{"compound": "tetragonal NbTiSc2Ge2 (001)", "space_group": "P-4m2, No. 115", "system": "22.0 Å film", "method": "DFT (r2SCAN)", "surface energy [J/m2]": 1.01}
{"compound": "rhombohedral Ga3Co2Fe3", "space_group": "R3m, No. 160", "method": "DFT (PBEsol)", "density of states within about 0.4 eV of the Fermi level [states/eV per atom]": 0.873, "largest spin moment on one atom [μB]": 2.591}
{"compound": "CaH2ZnSiO5", "space_group": "Cc", "system": "Cl substituting for O (site 5 of 5), 1 in 20", "method": "rev-vdW-DF2", "calculated widest gap near the Fermi level [eV]": 3.106, "calculated gap between filled and empty levels [eV]": 0.000}
{"compound": "tetragonal V8N", "space_group": "P42/mnm, No. 136", "method": "DFT (LDA)", "density of states within about 0.4 eV of the Fermi level [states/eV per atom]": 1.059}
{"compound": "Fe2Ir5Ni2", "space_group": "C2/m", "system": "(110) surface, 10.6 Å film", "method": "DFT (PBEsol)", "remark": "not the ground state", "surface energy [J/m2]": 3.13}
{"compound": "Sn3GeSi6", "space_group": "Cm", "system": "Pb substituting for Sn (site 1 of 3), 1 in 9", "method": "evGW@r²SCAN", "calculated widest gap near the Fermi level [eV]": 0.488, "calculated gap between filled and empty levels [eV]": 0.488}
{"compound": "tetragonal PtTl2Cl5Br (100)", "space_group": "I4mm, No. 107", "system": "10.4 Å film", "method": "r²SCAN+rVV10", "ionization energy [eV]": 7.08}
{"compound": "orthorhombic CoZr3Ge2", "space_group": "Pnma, No. 62", "method": "DFT (r2SCAN)", "volume [Å³/atom]": 18.3}